Computed values

At the r²SCAN-D4//ωB97X-D3(BJ) level, the gas-phase dissociative ionization e⁻ + AsHEt → AsH + C2H5⁺ + 2 e⁻ (remark: not checked against measurements) shows a thermochemical threshold energy at 0 K of 10.52 eV.